Simulation summary

We ran r²SCAN molecular dynamics on a recoiling Si atom in Si (space group Fd-3m) (bonded to 4 Si, 144-atom cell at 0 K, kicked along [-0.04 -0.73 1], 35° from pointing at a bonded neighbour, on a line that passes 0.6 Å from the Si atom 3.8 Å ahead, one trajectory after a recoil of 27.1 eV) and found that its E_kin of the PKA at 37.71 fs is 3.77 eV, its E_kin of the PKA at 54.8 fs is 2.04 eV and its E_kin of the PKA at 84.35 fs is 1.07 eV.